DFT results

DFT (LDA) gives a sheet of 2H-SnS2 (P-3m1) (4 layers) a VBM depth below vacuum of 6.69 eV. Experiment gives SnS2 (P-3m1) an ionisation energy of 6.44 eV (single crystal, 300 K, slight surface contamination, possible band bending, XPS). DFT (PBEsol) gives α-quartz SiO₂(0001) surface (10.9 Å thick film) a VBM depth below vacuum of 8.35 eV. Measurements on SiO2 (amorphous) find an ionisation energy of 9.4 eV. SCAN gives a two-dimensional structure of BiSbSTe₂ a VBM depth below vacuum of 5.30 eV. PBE+D4 predicts that rhombohedral LiInAsCl(11-20) surface (R3m) (4.2 Å thick film) has a VBM depth below vacuum of 5.36 eV. DFT (PBEsol) predicts that B1 MgS(001) surface (10.4 Å thick film) has a VBM depth below vacuum of 5.58 eV. RPBE gives rhombohedral BeGeAs₂(11-20) surface (R3m) (7.7 Å thick film) a VBM depth below vacuum of 4.91 eV. r2SCAN+D3(BJ)-ATM gives monoclinic ordered In₀.₅Sc₀.₅N(010) surface (Cm) (5.3 Å thick film) a VBM depth below vacuum of 4.53 eV. BLYP predicts that the (001) surface of KNaTe (Pnma) (4.7 Å film) has a VBM depth below vacuum of 2.57 eV. RPBE gives cubic BN(110) surface (F-43m) (8.9 Å thick film) a VBM depth below vacuum of 6.51 eV. DFT (PBEsol) predicts that tetragonal SrAgSeF(100) surface (P4/nmm) (4.2 Å thick film) has a VBM depth below vacuum of 4.48 eV. SCAN predicts that a two-dimensional structure of monoclinic Sn₂GeSe₆ (C2/m) (2-layer) has a VBM depth below vacuum of 6.08 eV. PBE0@PBE predicts that orthorhombic SrSnS₃(010) surface (Pnma) (5.8 Å thick film) has a VBM depth below vacuum of 7.22 eV. PBE+D3(BJ) gives a slab cut parallel to the (11-20) plane of CdSiAs₂ (approximately 8 Å thick, indexed in the ordered unit cell, with Sb on the outermost As sites) a VBM depth below vacuum of 4.68 eV. WC predicts that trigonal Ge₃SSeTe(11-20) surface (P3m1) (9.9 Å thick film) has a VBM depth below vacuum of 4.65 eV. DFT (PBEsol) predicts that monoclinic ordered Ga₀.₇₅Al₀.₂₅N(010) surface (Cm) (7.9 Å thick film) has a VBM depth below vacuum of 5.82 eV. r2SCAN+D4 gives orthorhombic CsNC(010) surface (Amm2) (14.4 Å thick film) a VBM depth below vacuum of 6.00 eV. DFT (PBEsol) predicts that rhombohedral ordered GaP₀.₂As₀.₈(11-20) surface (R3m) (6.0 Å thick film) has a VBM depth below vacuum of 5.08 eV. WC gives rhombohedral ordered HgS₀.₂Se₀.₈(11-20) surface (R3m) (6.5 Å thick film) a VBM depth below vacuum of 5.29 eV. DFT (PBE) gives orthorhombic CdP₂(010) surface (Pna2₁) (8.2 Å thick film) a VBM depth below vacuum of 4.88 eV. DFT (LDA) gives a slab cut parallel to the (001) plane of ZrSiO₄ (thickness ≈ 8 Å) a VBM depth below vacuum of 7.72 eV. PBE+D3(BJ) predicts that a two-dimensional structure of rhombohedral Sb₂STe₂ (R3m) (3-layer) (remark: doubtful) has a VBM depth below vacuum of 3.97 eV. DFT (LDA) predicts that the (11-20) surface of Cd2SeTe (P3m1) (4.4 Å film) has a VBM depth below vacuum of 5.84 eV. PBEsol+D3(BJ) predicts that a two-dimensional structure of tetragonal Li₄OI₂ (I4/mmm) (2-layer) has a VBM depth below vacuum of 6.01 eV. revPBE gives the (11-20) surface of ferroelectric LiTaO3 (R3c) (10.2 Å film) a VBM depth below vacuum of 6.77 eV. DFT (PBE) gives the (11-20) surface of Al2AsBi (R3m) (4.3 Å film) a VBM depth below vacuum of 5.08 eV. HSE06@PBE predicts that Sb substituting for Te in a sheet of InTeI (12.5% Sb) (remark: doubtful) has a VBM depth below vacuum of 6.23 eV. DFT (r2SCAN) gives orthorhombic MgHf₂O₅(001) surface (Cmcm) (15.5 Å thick film) a VBM depth below vacuum of 5.64 eV. DFT (LDA) gives the (001) surface of CsI (Fm-3m) (15.3 Å film) a VBM depth below vacuum of 5.38 eV. When CsI (Pm-3m) is measured, the ionisation energy is 6.45 eV (photoelectric threshold). DFT (r2SCAN) predicts that monoclinic Sn₂SiGe₃(010) surface (Cm) (8.5 Å thick hydrogen-passivated film) has a VBM depth below vacuum of 4.77 eV. DFT (PBEsol) gives monoclinic ordered In₀.₂₅Al₀.₇₅As(010) surface (Cm) (4.1 Å thick film) a VBM depth below vacuum of 5.53 eV. DFT (r2SCAN) predicts that B4 MgSe(11-20) surface (6.3 Å thick film) has a VBM depth below vacuum of 6.40 eV. HSE06@PBE gives rhombohedral Ca₂NI(11-20) surface (R-3m) (3.8 Å thick film) a VBM depth below vacuum of 4.06 eV.